| compound | space group | system | method | remark | result |
|---|---|---|---|---|---|
| MgZnSSe | Pmm2 | at 2 GPa | PET-MAD-S 1.6 (machine-learned potential) | - | κl,avg (300 K) 18.32 W/(m·K); direction-averaged lattice contribution to the thermal conductivity at 300 K with every element isotopically pure 19.56 W/(m·K) |
| In2AlAsSb2 | P3m1, trigonal | +1% (0001) biaxial strain | r²SCAN | without LO-TO splitting | top zone-centre optical mode 343 cm^-1 |
| RbCsAgAu3P2 | Cm | - | PBEsol | - | volume per atom 31.6 Å^3/atom |
| Si3Ge2Sn | P3m1, trigonal | - | r²SCAN | - | lowest optical phonon frequency at Γ (imaginary shown as negative) 40.46 cm^-1 |
| Ta2WNbC4 | Cmmm, orthorhombic | - | PBEsol | - | B0 350 GPa |
| MgBePb2As4 | I-4, tetragonal | - | PBEsol | - | C44 30.97 GPa; Poisson's ratio (Voigt–Reuss–Hill average) 0.308; polycrystalline longitudinal sound velocity 3.720 km/s; polycrystalline shear wave velocity 1.958 km/s; Debye temperature ΘD from the average sound velocity 220.4 K |
| K2SrOsO6 | Fm-3m, cubic | - | HSE06 | - | theoretical minimum vertical band gap 2.091 eV |
| Ba2Ag2SeTeBr2 | P4mm, tetragonal | - | PBEsol | - | volume per atom 28.1 Å^3/atom |
| Ti3Cu2 | I4/mmm, tetragonal | under an applied pressure of 4 GPa | HSE06 | - | volume per atom 14.5 Å^3/atom |
| Ru3Al5 | P-6m2, hexagonal | - | HSE06 | - | volume per atom 14.4 Å^3/atom |
| Pd8Ag | I4/mmm, tetragonal | - | r²SCAN | - | crystal density 11.68 g/cm^3; mean nearest-neighbour distance 2.767 Å; length of lattice vector a 8.327 Å; unit-cell parameter c 3.935 Å; average bond length from Pd to its 12 closest atoms 2.777 Å |
| ScZn2SbS6 | R3, rhombohedral | - | r²SCAN | - | volume per atom 20.0 Å^3/atom |
| Ca2Zn4S2TeSe3 | C2, monoclinic | - | MGGAC | - | hole conductivity effective mass (directional harmonic mean) 1.103 m₀ |
| Ti2SnS3Se3 | P3m1, trigonal | - | HSE06+D3(BJ) | doubtful | theoretical VBM–CBM gap 0.21 eV |
| tetragonal BaPbO3 | I4/mcm | +1% biaxial strain in the (100) plane | PBEsol | - | lowest optical phonon frequency at Γ (imaginary shown as negative) -62.23 cm^-1 |
| Mg3ZnO4 | Pmmm, orthorhombic | under an applied pressure of 12 GPa | PET-MAD-S 1.6 (machine-learned potential) | - | volume per atom 8.8 Å^3/atom |
| Ti4C2SbTe | P-6m2, hexagonal | - | PET-OMat-S (machine-learned potential) | - | lowest optical phonon frequency at Γ (imaginary shown as negative) 85.33 cm^-1 |
| Hf2ScN | P6_3/mmc, hexagonal | uniaxial strain ε = +2.4% along [11-20] | PBEsol | - | electronic density of states near the Fermi level (within about 0.2 eV) 1.018 states/eV per atom; strain energy 6.405 meV/atom; σ (uniaxial, tension positive) 5.012 GPa |
| LaNbGe | P4/nmm | - | r²SCAN+SOC | - | theoretical VBM–CBM gap 0.00 eV |
| RbNaMgO2 | C2/c, monoclinic | +3% (001) biaxial strain | AM05 | - | strain energy 7.623 meV/atom; mean in-plane normal stress in the tension-positive convention 2.391 GPa |
| ScZr2Al | I-4m2, tetragonal | - | optPBE-vdW | - | volume per atom 21.2 Å^3/atom |
| CdRhNiHg | F-43m, cubic | - | MACE-MPA-0 (machine-learned potential) | - | polycrystalline longitudinal sound velocity 3.664 km/s; polycrystalline shear wave velocity 1.526 km/s; Debye temperature ΘD from the average sound velocity 202.2 K |
| antiperovskite La3InO | Pm-3m | - | HSE06 | - | formation energy from the elements -1.52 eV/atom |
| ScGaAu2O6 | P2/m, monoclinic | - | MS2 | doubtful: it includes the strain energy of another functional's geometry | formation energy from the elements -1.30 eV/atom |
| AuPS2 | Pm, monoclinic | +1% (100) biaxial strain | rev-vdW-DF2 | without LO-TO splitting | top zone-centre optical mode 557 cm^-1 |
| SiGeO4 | I4_1/a, tetragonal | - | r²SCAN+D3(BJ) | - | volume per atom 10.9 Å^3/atom |
| delafossite CuInO2 | R-3m, rhombohedral | [11-20], [1-100] shear strain component = +1.2% | HSE06 | - | lowest optical phonon frequency at Γ (imaginary shown as negative) 125.8 cm^-1 |
| Zr2HfN | Immm, orthorhombic | same cell size and shape as Zr2TiN | HSE06 | - | theoretical VBM–CBM gap 0.00 eV |
| TaSe2 | P-6m2, hexagonal | -1% (0001) biaxial strain | r²SCAN+D3(BJ) | - | lowest optical phonon frequency at Γ (imaginary shown as negative) 14.67 cm^-1 |
| Au3Ag2 | Immm | - | rev-vdW-DF2 | doubtful: it includes the strain energy of another functional's geometry | formation energy from the elements -0.05 eV/atom |
| Zn4SSeTe2 | Cm, monoclinic | - | Stillinger-Weber (force field) | without LO-TO splitting | top zone-centre optical mode 408 cm^-1 |
| FeMo5Ge2 | P-4m2, tetragonal | - | PET-OMat-S (machine-learned potential) | - | Voigt–Reuss–Hill shear modulus 92.12 GPa; VRH Young's modulus 242.5 GPa; largest normal-mode wavenumber at the simulation cell's Brillouin-zone center 282.3 cm^-1; ΔE_mix vs. Pm-3n Fe3Ge and Pm-3n Mo3Ge 88.85 meV/atom; Poisson's ratio (Voigt–Reuss–Hill average) 0.316; polycrystalline longitudinal sound velocity 5.957 km/s |